First-principles data

bare Ru(0001), ordered monolayer of the carboxylic acid C12H24O2 (R-COOH → RCOO* + ½ H2, R = undecyl), 3.97 molecules per nm², 1 per cell by BEEF-vdW on rev-vdW-DF2 geometries (remark: this kind of calculation missed its lab check; such changes were mostly too negative) => work function change upon coating -1.34 eV
clean (001) surface of monoclinic WO3, ordered monolayer of the amine C10H6F17N (R-NH2 → RNH2*, R = 1H,1H,2H,2H-perfluorodecyl), coverage 3.69 molecules nm⁻², 2 per surface cell by rev-vdW-DF2 (remark: this kind of calculation missed its lab check; such changes were mostly too negative) => change in work function after coating, taken as the vacuum-level step with band bending neglected -0.62 eV
pristine (110) facet of Mo, ordered monolayer of the phosphonic acid C8H19O3P (R-PO(OH)2 → RPO3H* + ½ H2, R = octyl), coverage 3.58 molecules nm⁻², 1 per surface cell by rev-vdW-DF2 (remark: this kind of calculation missed its lab check; such changes were mostly too negative) => work function change upon coating -1.80 eV
pristine (0001) facet of Co, ordered monolayer of the amine C18H39N (R-NH2 → RNH2*, R = octadecyl), coverage 3.81 molecules nm⁻², 1 per surface cell by BEEF-vdW on rev-vdW-DF2 geometries (remark: this kind of calculation missed its lab check; such changes were mostly too negative) => work function change upon coating -2.51 eV
pristine (110) facet of W, ordered monolayer of the carboxylic acid C13H10O2 (R-COOH → RCOO* + ½ H2, R = biphenyl-4-yl), coverage 4.04 molecules nm⁻², 2 per surface cell by optB88-vdW on rev-vdW-DF2 geometries (remark: this kind of calculation missed its lab check; such changes were mostly too negative; noisy by about 0.05 eV) => work function change upon coating -1.85 eV
clean (001) surface of monoclinic HfO2, ordered monolayer of the amine C4H11N (R-NH2 → RNH2*, R = butyl), coverage 3.79 molecules nm⁻², 1 per surface cell by optB88-vdW on rev-vdW-DF2 geometries (remark: this kind of calculation missed its lab check; such changes were mostly too negative) => change in work function after coating, taken as the vacuum-level step with band bending neglected -2.52 eV
uncoated Cu2O(111) substrate, ordered monolayer of the thiol C12H26S (R-SH → RS* + H*, R = dodecyl, H* on a surface anion), coverage 4.84 molecules nm⁻², 3 per surface cell by optB88-vdW on rev-vdW-DF2 geometries (remark: this kind of calculation missed its lab check; such changes were mostly too negative; a non-stoichiometric surface may be more stable; the molecules pull a cation off the surface, and may etch it) => change in work function after coating, taken as the vacuum-level step with band bending neglected -1.46 eV
bare α-Al2O3(0001), ordered monolayer of the phosphonic acid C4H11O3P (R-PO(OH)2 → RPO3H* + H*, R = butyl, H* on a surface anion), 5.11 molecules per nm², 1 per cell by BEEF-vdW on rev-vdW-DF2 geometries (remark: this kind of calculation missed its lab check; such changes were mostly too negative; protons moved, so the layer isn't quite the equation's product; includes a rearrangement of the surface) => change in work function after coating, taken as the vacuum-level step with band bending neglected -0.03 eV
pristine (111) facet of Cu, ordered monolayer of the thiol C10H5F17S (R-SH → RS* + ½ H2, R = 1H,1H,2H,2H-perfluorodecyl), coverage 3.04 molecules nm⁻², 1 per surface cell by optB88-vdW on rev-vdW-DF2 geometries (remark: this kind of calculation missed its lab check; without the metal adatoms that real thiolates bind; such changes were mostly too negative; noisy by about 0.05 eV) => work function change upon coating 0.12 eV
Si(100)-(2×1), with one H on each dimer atom, ordered monolayer of the alkene C13H27N (Si-H* + R-CH=CH2 → Si-CH2CH2R*, R = 11-aminoundecyl), 3.38 molecules per nm², 2 per cell by r²SCAN+rVV10 on rev-vdW-DF2 geometries (remark: this kind of calculation missed its lab check; such changes were mostly too negative) => change in work function after coating, taken as the vacuum-level step with band bending neglected -1.39 eV
bare anatase TiO2(101) slab, ordered monolayer of the carboxylic acid C13H26O2 (R-COOH → RCOO* + H*, R = dodecyl, H* on a surface anion), coverage 5.17 molecules nm⁻², 2 per surface cell by BEEF-vdW on rev-vdW-DF2 geometries (remark: this kind of calculation missed its lab check; such changes were mostly too negative) => change in work function after coating, taken as the vacuum-level step with band bending neglected -0.94 eV
bare wurtzite ZnO(10-10), ordered monolayer of the phosphonic acid C12H27O3P (R-PO(OH)2 → RPO3H* + H*, R = dodecyl, H* on a surface anion), coverage 2.98 molecules nm⁻², 1 per surface cell by BEEF-vdW on rev-vdW-DF2 geometries (remark: this kind of calculation missed its lab check; such changes were mostly too negative; protons moved, so the layer isn't quite the equation's product) => change in work function after coating, taken as the vacuum-level step with band bending neglected 0.36 eV
uncoated TiN(100) substrate, ordered monolayer of the phosphonic acid C12H27O3P (R-PO(OH)2 → RPO3* + H2, R = dodecyl), coverage 3.2 molecules nm⁻², 2 per surface cell by r²SCAN+rVV10 on rev-vdW-DF2 geometries (remark: this kind of calculation missed its lab check; such changes were mostly too negative) => work function change upon coating 0.91 eV
bare Au(111), ordered monolayer of the phosphonic acid C12H27O3P (R-PO(OH)2 → RPO3H* + ½ H2, R = dodecyl), 3.92 molecules per nm², 2 per cell by BEEF-vdW on rev-vdW-DF2 geometries (remark: this kind of calculation missed its lab check; such changes were mostly too negative; without the herringbone reconstruction) => work function change upon coating -0.87 eV
bare rutile SnO2(110), ordered monolayer of the thiol C12H26S (R-SH → RS* + H*, R = dodecyl, H* on a surface anion), coverage 3.11 molecules nm⁻², 2 per surface cell by optB88-vdW on rev-vdW-DF2 geometries (remark: this kind of calculation missed its lab check; sensitive to the slab's thickness; such changes were mostly too negative) => change in work function after coating, taken as the vacuum-level step with band bending neglected -1.43 eV
pristine (110) facet of Ta, ordered monolayer of the phosphonic acid C12H27O3P (R-PO(OH)2 → RPO3* + H2, R = dodecyl), coverage 5.21 molecules nm⁻², 2 per surface cell by optB88-vdW on rev-vdW-DF2 geometries (remark: this kind of calculation missed its lab check; such changes were mostly too negative; noisy by about 0.05 eV) => work function change upon coating -2.89 eV
α-cristobalite SiO2(101) surface with 4.9 single silanol groups per nm², ordered monolayer of the aminosilane C16H37NSi (O-H* + R-SiMe2(NMe2) → O-SiMe2R* + HNMe2, R = dodecyl), coverage 2.45 molecules nm⁻², 2 per surface cell by rev-vdW-DF2 (remark: this kind of calculation missed its lab check; such changes were mostly too negative) => change in work function after coating, taken as the vacuum-level step with band bending neglected -0.63 eV